Calculated properties

Compound, Case, Theory, Remark, Result
amorphous HfO2 with 6.7 OH per 100 Å² of surface, "reaction O-H* + HfCpCl3 → O-Hf(C5H5)Cl2* + HCl (HfCpCl3 = trichloro(cyclopentadienyl)hafnium) at a full inhibitor layer of acetylacetone (enol) (bound by Hacac + OH* → C5H7O2* + H2O; 3.3 per nm²), less one molecule per cell,, cell footprint 1.19 nm², gas pressure set to 10 Pa", transition-state theory on rev-vdW-DF2//r2SCAN+rVV10, "not checked against measurements; from a constrained structure, not a true saddle; one patch of a glass that a learned potential made; the inhibitors move aside, over an unknown barrier; the true top may be higher; with estimated vibrations", Arrhenius activation energy of the reaction from the adsorbed state (250 °C) 1.03 eV; log10 of the rate constant of the reaction from the adsorbed state in s⁻¹ (250 °C) 1.2; log10 of the reaction probability per collision (250 °C) -13.5
bare TiN(100), "reaction [C6H6N]* + TiI4 → I* + [C6H6N]TiI3* at a full inhibitor layer of aniline (bound by aniline → C6H6N* + ½ H2; 4.5 per nm²), 1.78 nm² cell, gas at 10 Pa", transition-state theory on rev-vdW-DF2//r2SCAN+rVV10, "not checked against measurements; a higher saddle may lie on the way; from a constrained structure, not a true saddle; with estimated vibrations", "Arrhenius activation energy of the reaction from the adsorbed state (400 °C) 2.39 eV; log10 of the rate constant of the reaction from the adsorbed state in s⁻¹ (400 °C) -5.6; log10 of the forward rate per site in s⁻¹, ignoring the reverse reaction (400 °C) -16.8"
"methylated amorphous SiO2 (a model of SiOCH), with 2.8 Si-CH3 and 1.4 OH per nm²", "reaction C2H3O2* + HCl → AcOH + Cl* at a full inhibitor layer of acetic acid (bound by AcOH + OH* → C2H3O2* + H2O; 0.7 per nm²), 1.45 nm² cell, gas at 10 Pa", transition-state theory on ωB97M-V//r2SCAN+rVV10, r2SCAN+rVV10 missed its lab check on layers' densities and losses; a higher saddle may lie on the way; one patch of a glass that a learned potential made; the saddle covers only part of the step; the slab may have a lower form, Arrhenius activation energy of the reaction from the adsorbed state (250 °C) 0.79 eV; log10 of the rate constant of the reaction from the adsorbed state in s⁻¹ (250 °C) 2.9; log10 of the reverse rate constant in s⁻¹ (250 °C) 4.7; log10 of the reaction probability per collision (250 °C) -9.1
clean ruthenium (0001) surface, "reaction Ru(tmm)(CO)3 → Ru(tmm)(CO)2* + CO* (Ru(tmm)(CO)3 = tricarbonyl(trimethylenemethane)ruthenium) at a full inhibitor layer of benzenethiol (bound by PhSH → C6H5S* + ½ H2; 1.9 per nm²), cell footprint 1.57 nm², gas pressure set to 10 Pa", transition-state theory on optB88-vdW//r2SCAN+rVV10, "not checked against measurements; from a constrained structure, not a true saddle; the inhibitors move aside, over an unknown barrier; the top may be a constrained point on the way into the layer; with estimated vibrations", "Arrhenius activation energy of the reaction from the adsorbed state (250 °C) 0.70 eV; log10 of the rate constant of the reaction from the adsorbed state in s⁻¹ (250 °C) 6.1; log10 of the reverse rate constant in s⁻¹ (250 °C) 8.0; log10 of the forward rate per site in s⁻¹, ignoring the reverse reaction (250 °C) -1.7"